First-principles data

formula; space group; method; net spin moment [Bohr magnetons per atom]
AlAuHf; F-43m; DFT-PBE; 0.00
willemite-II Si3N4; I-43d; DFT-r2SCAN; 0.00